Task: estimate the PBE result for Sc5Al2N7 (R-3m, no. 166) (+1% axial strain in the [0001] direction).
Answer: cell length a 3.114 Å, unit-cell edge length c 53.68 Å, density 4.164 g/cc, average nearest-neighbor distance 2.191 Å, distance from scandium to the closest atom in its first coordination shell 2.237 Å and maximum distance from Sc to its first-shell neighbors 2.238 Å

Q: What does r²SCAN+D3(BJ) give for NbMo3S7Se (Pm, no. 6)?
A: The cell length a is 5.599 Å, the lattice parameter b is 3.232 Å, the unit-cell edge length c is 12.25 Å, the density is 5.127 g/cc, the average nearest-neighbor distance is 2.419 Å and the angle β between the conventional lattice vectors a and c is 90.06 °.

Task: estimate the r²SCAN result for ScTaO4 (I-4m2, no. 119).
Answer: cell length a 3.933 Å, unit-cell edge length c 10.28 Å, density 6.057 g/cc, average nearest-neighbor distance 1.994 Å, distance from tantalum to the closest atom in its first coordination shell 1.974 Å and maximum distance from Ta to its first-shell neighbors 1.993 Å

Task: estimate the PBEsol result for Y2SrTiO6 (R32, no. 155) (2 GPa).
Answer: cell length a 5.791 Å, unit-cell edge length c 14.72 Å, density 4.768 g/cc, average nearest-neighbor distance 2.018 Å, distance from yttrium to the closest atom in its first coordination shell 2.125 Å and maximum distance from Y to its first-shell neighbors 2.367 Å